DFT results

According to r²SCAN, an O atom (bonded to 2 In and 1 Ga; 3.11 Å from the defect) at interstitial H (charge -1; as a hydroxyl; nearest metals Ga at 2.4 Å, In at 2.5 Å, Zn at 2.5 Å, In at 2.8 Å and In at 2.8 Å) in melt-quenched amorphous InGaZnO4 (quench rate 270 K/ps) (remark: not checked against measurements; a learned potential made the glass; metals trap two of the electrons, and in HSE06 such forms are almost never as stable as charge +1; includes a lasting rearrangement of the glass; without the cell's charged background, about 0.2 eV higher per unit of positive charge; with the core hole its sign may differ) has an O 1s binding energy shift in the initial-state approximation, relative to the O mean in the pristine film of -0.20 eV and a defect-induced initial-state shift in the O 1s binding energy of the same atom of -0.02 eV.